First-principles data

Task: estimate the hybrid DFT (HSE06) result for near-interface O vacancy in Al₂SiO₅/GaN(0001) (3.7 Å into the amorphous Al2SiO5 from interface 2, the N face, (000-1), of GaN against Al2SiO5, at a site bonded to 1 Al + 1 Si, Fermi level at the VBM of GaN, against O2 molecules) (remark: one site in one model; not checked against measurements).
Answer: formation energy of the +1 charge state 2.25 eV